When the (110) surface of VW8 (space group I4/mmm) (19.9 Å film) is calculated with r²SCAN+rVV10, the E_vac − EF is 4.92 eV.
When a two-dimensional (2D) nanosheet of rhombohedral As3Se4 (space group R-3m, No. 166) (2 ML) is calculated with HSE06+D3(BJ), the E_vac − EF is 4.41 eV.
When the (10-10) surface plane of trigonal Sn4InCu2Au (space group P-3m1, No. 164) (11.3 Å thick film) is calculated with DFT-PBEsol, the E_vac − EF is 4.14 eV.
We ran HSE12 on a (001) surface slab of Sn4Ir4In2Ca (thickness ≈ 14 Å, indices referred to the ordered cell, Ga substituted for the outermost Sn) and found that its E_vac − EF is 4.40 eV.
We ran vdW-DF3-opt2 on the (100) surface of MgY2Ga2 (space group P4/mbm) (3.7 Å film) and found that its E_vac − EF is 3.38 eV.
We ran r²SCAN+SOC on the (11-20) surface of Au2SnBi (space group P-6m2) (4.5 Å film) and found that its E_vac − EF is 4.21 eV.
We ran DFT-r2SCAN on a (100) surface slab of Fe10Si (ca. 10 Å thick) and found that its E_vac − EF is 3.89 eV.
We ran r²SCAN+rVV10 on the (100) surface plane of tetragonal PdCo2Si2 (space group P4/mbm, No. 127) (13.2 Å thick film) (remark: doubtful: the cells may be in different spin or electronic states, so their differences needn't come from the stated change) and found that its E_vac − EF is 4.90 eV.
We ran rMS-RPBEl on the (0001) surface plane of hexagonal InRuMg2 (space group P6_3/mmc, No. 194) (4.2 Å thick film) and found that its E_vac − EF is 3.19 eV.
When the (100) surface plane of tetragonal Fe2BaSe4 (space group I4/m, No. 87) (3.8 Å thick film) is calculated with DFT-PBEsol (remark: doubtful: the cells may be in different spin or electronic states, so their differences needn't come from the stated change), the E_vac − EF is 4.40 eV.
We ran DFT-r2SCAN on the (100) surface of Zr2AuAl2 (space group P4/mbm) (13.1 Å film) and found that its E_vac − EF is 3.78 eV.
When a neutral vacancy on the S sublattice (site 2 of 3) in a sheet of SnTiS3Se (simulation box of 36 atoms) is calculated with optB88-vdW (remark: doubtful), the E_vac − EF is 5.98 eV.
We ran DFT-r2SCAN on the (11-20) surface plane of rhombohedral HfScN2 (space group R-3m, No. 166) (4.8 Å thick film) and found that its E_vac − EF is 2.89 eV.
When the (001) surface plane of tetragonal Pt2Ta (space group I4/mmm, No. 139) (12.6 Å thick film) is calculated with DFT-r2SCAN, the E_vac − EF is 5.41 eV.
When the (010) surface plane of orthorhombic Zr2HfN (space group Immm, No. 71) (6.6 Å thick film) is calculated with DFT-HSE06, the E_vac − EF is 3.39 eV.
We ran DFT-HSE06 on the (10-10) surface plane of kotulskite (PdTe) (14.4 Å thick film) and found that its E_vac − EF is 4.97 eV.